a-InGaZnO4 cooled at a rate of 3 × 10¹² K/s, O atom (bonded to 1 In, 1 Ga and 2 Zn at 1.94 to 2.14 Å), defect-free, quenched sample 8; r2SCAN meta-GGA (remark: such values missed their lab check; a learned potential made the glass); C_Q(¹⁷O): 2.34 MHz; η (EFG): 0.26